DFT results

When Pb2SnIn3Na2 [Pmmm] is calculated with DFT-PBEsol, the density of states within about 0.4 eV of the Fermi energy is 0.503 states/eV per atom.